compound, space group, case, method, remark, result
TaVGe, No. 74, -1.6% uniaxial strain parallel to [100], DFT (PBEsol), -, average DOS within approximately ±0.2 eV of the Fermi level 0.711 states/eV per atom; strain energy per atom 2.712 meV/atom; uniaxial normal stress (compression negative) -3.785 GPa
Pt3Pd4Cu, No. 139, external pressure of 15 GPa, HSE06 hybrid DFT, -, average DOS within approximately ±0.2 eV of the Fermi level 0.768 states/eV per atom
La3Si2C2, No. 139, -, DFT-LDA, -, average DOS within approximately ±0.2 eV of the Fermi level 0.704 states/eV per atom
WC-type niobium nitride, -, external pressure of 1.5 GPa, WC, -, average DOS within approximately ±0.2 eV of the Fermi level 0.124 states/eV per atom
LaMn2, No. 227, same cell size and shape as LaAl2, mBEEF, -, average DOS within approximately ±0.2 eV of the Fermi level 1.352 states/eV per atom; spin polarization near E_F -39.05 %; maximum atom-resolved spin moment 3.833 Bohr magnetons
CoPdGeSi3, No. 160, same cell size and shape as CoNiGeSi3, rVV10, -, average DOS within approximately ±0.2 eV of the Fermi level 0.156 states/eV per atom
BaRuN3, No. 63, -, r2SCAN meta-GGA, -, average DOS within approximately ±0.2 eV of the Fermi level 0.324 states/eV per atom
W (tungsten), No. 225, -, r2SCAN meta-GGA, -, average DOS within approximately ±0.2 eV of the Fermi level 1.248 states/eV per atom; average Fermi velocity 4.764 10⁵ m/s
Sn3Ge, I-42d, -, rVV10, -, average DOS within approximately ±0.2 eV of the Fermi level 0.542 states/eV per atom
Rh2Al3, No. 164, -, DFT-LDA, -, average DOS within approximately ±0.2 eV of the Fermi level 0.571 states/eV per atom
CuSe (copper(II) selenide), No. 160, -, PBEsol+D3(BJ), -, average DOS within approximately ±0.2 eV of the Fermi level 0.686 states/eV per atom
LiRhCo2C, No. 123, -, rSCAN, -, average DOS within approximately ±0.2 eV of the Fermi level 0.565 states/eV per atom; spin polarization near E_F -27.86 %; maximum atom-resolved spin moment 1.643 Bohr magnetons
CoB (cobalt monoboride), No. 141, "(001) biaxial strain, ε = +1%", r2SCAN meta-GGA, "doubtful: the average over energy may be far from the value at the Fermi level itself, and can even change the other way", average DOS within approximately ±0.2 eV of the Fermi level 0.621 states/eV per atom
Ti5Se4, I4/m, -, r2SCAN-L, -, average DOS within approximately ±0.2 eV of the Fermi level 0.773 states/eV per atom
MnCo, Pm-3m, "+4.5% uniaxial strain along [001], other dimensions held", DFT-LDA, -, average DOS within approximately ±0.2 eV of the Fermi level 1.040 states/eV per atom; average Fermi velocity 2.843 10⁵ m/s; spin polarization near E_F 78.30 %; maximum atom-resolved spin moment 2.574 Bohr magnetons; magnetocrystalline anisotropy K per atom (K > 0 for an easy axis) 0.030 meV/atom; K_u 0.435 MJ/m³
Ni2CuSn2, No. 156, same cell size and shape as Ni2AuSn2, DFT (PBEsol), -, average DOS within approximately ±0.2 eV of the Fermi level 0.379 states/eV per atom